First-principles data

In4PAsSb2 (space group I-42m, tetragonal), Sn incorporated on the In sublattice (Sn_{In}), 1 out of 16 / r2SCAN (remark: doubtful) / total magnetization of the cell 0.250 μ_B / maximum atom-resolved spin moment 0.034 μ_B
HfTiGe2O8 (space group Imm2, orthorhombic), neutral interstitial H (H_{i}), calculated in a cell of 24 atoms / r2SCAN+D3(BJ)-ATM (remark: doubtful) / total magnetization of the cell 0.286 μ_B / maximum atom-resolved spin moment 0.441 μ_B